Simulation summary

formula  space group  functional  result  experiment
aluminium tetraoxycarbide (Al$_{4}$CO$_{4}$)  Cc  HSE06  calculated band gap 5.0 eV  -
CaLi  Cmcm  PBE  magnetic moment 0.0 μB per atom  -
rubidium perchlorate (RbClO$_{4}$)  F$\bar{4}$3m  PBE  density 2.55 g/cm³; energy above competing phases 44 meV/atom; cohesive energy 3.07 eV/atom  RbClO4 (Pnma): density = 3.01 g/cm³
CsTl4F5  P21/m  r²SCAN  volume 24 Å³ per atom  -